Simulation summary

A complex of sulfur at a substitutional site and the chlorine interstitial in diamond cubic silicon (Fd-3m, no. 227) (charge 0, spin 1/2, about Cs symmetry, nucleus: Si with 4 Si at 2.34 to 2.36 Å, 3.44 Å from the atom with the most spin, mean of 2 alike) was studied in PBEsol on HSE06 geometries (remark: the isotropic part lacks core polarization), where its Si-29 contact hyperfine constant equals -17.4 MHz and its anisotropic HF interaction constant b for ²⁹Si (defined by A∥ = a + 2b) equals 0.52 MHz.